## SrCrAsO6 in P312
r2SCAN+U results
Pugh ratio (K/G): 2.39
longitudinal acoustic velocity: 6.29 km s⁻¹
sound velocity vT (shear mode): 3.26 km s⁻¹
Debye velocity: 3.65 km s⁻¹
Debye temperature: 468 K
minimum lattice thermal conductivity κ_min: 1.3 W m⁻¹ K⁻¹

## rhombohedral Zr-Cu-Zn compound Zr2Cu5Zn12 in No. 166
DFT-r2SCAN results
remark: metallic, and in good metals electrons carry most of the heat
Pugh ratio (K/G): 1.97
longitudinal acoustic velocity: 5.08 km s⁻¹
sound velocity vT (shear mode): 2.79 km s⁻¹
Debye velocity: 3.11 km s⁻¹
Debye temperature: 384 K
minimum lattice thermal conductivity κ_min: 1.0 W m⁻¹ K⁻¹

## HfTaCo2Ir2Zn2 in P-4m2
DFT-r2SCAN results
remark: metallic, and in good metals electrons carry most of the heat
Pugh ratio (K/G): 2.83
longitudinal acoustic velocity: 4.60 km s⁻¹
sound velocity vT (shear mode): 2.25 km s⁻¹
Debye velocity: 2.53 km s⁻¹
Debye temperature: 310 K
minimum lattice thermal conductivity κ_min: 0.86 W m⁻¹ K⁻¹

## monoclinic Ca-Mg-Ir compound Ca2Mg3Ir2 in No. 12
DFT-r2SCAN results
remark: metallic, and in good metals electrons carry most of the heat
Pugh ratio (K/G): 2.00
longitudinal acoustic velocity: 4.21 km s⁻¹
sound velocity vT (shear mode): 2.30 km s⁻¹
Debye velocity: 2.57 km s⁻¹
Debye temperature: 275 K
minimum lattice thermal conductivity κ_min: 0.63 W m⁻¹ K⁻¹